First-principles data

With PBE0-D3(BJ)//ωB97X-D3(BJ), we obtain for the gas-phase dissociative electron attachment e⁻ + nBuSH → nPr⁻ + CH2SH (parent molecule: 1-butanethiol) (remark: not checked against measurements) a thermochemical onset at 0 K of 3.55 eV. With r2SCAN-D4//ωB97X-D3(BJ), we obtain for the formation of the CO⁺/Pt(CO)2(PH3)⁻ ion pair in electron collisions with free Pt(CO)3(PH3) molecules (remark: not checked against measurements) a thermochemical onset at 0 K of 13.75 eV. Calculations on the gas-phase ion-pair formation e⁻ + RuCp(SiH3)(CO) → Ru(SiH3)(CO)⁺ (rearranged) + Cp⁻ + e⁻ with B2GP-PLYP-D3(BJ)//ωB97X-D3(BJ) (remark: not checked against measurements) yield a thermochemical onset at 0 K of 9.83 eV. With r2SCAN-D4//ωB97X-D3(BJ), we obtain for electron-impact production of I⁺ from gaseous PdI with neutral Pd and 2 free electrons in the final state (remark: not checked against measurements; includes a large, rough spin-orbit shift) a thermochemical onset at 0 K of 12.80 eV. Calculations on dissociative electron attachment to gas-phase CCl2Br2 yielding CCl2Br⁻ + Br with PBE0-D3(BJ)//ωB97X-D3(BJ) (remark: not checked against measurements) yield a thermochemical onset at 0 K of 0.20 eV. With PBE0-D3(BJ)//ωB97X-D3(BJ), we obtain for the gas-phase dissociative electron attachment e⁻ + MoHF2 → MoF2 + H⁻ (remark: not checked against measurements) a thermochemical onset at 0 K of 2.01 eV. Calculations on dissociative electron attachment to gas-phase FeOBr2 yielding FeOBr⁻ + Br with ωB97M-V//ωB97X-D3(BJ) (remark: not checked against measurements; unsure, as CCSD(T) disagrees) yield a thermochemical onset at 0 K of -1.27 eV. Calculations on the gas-phase dissociative ionization e⁻ + MnMe → Mn + CH3⁺ + 2 e⁻ with CCSD(T)//ωB97X-D3(BJ) (remark: not checked against measurements; a ground state's spin is unsure) yield a thermochemical onset at 0 K of 11.13 eV.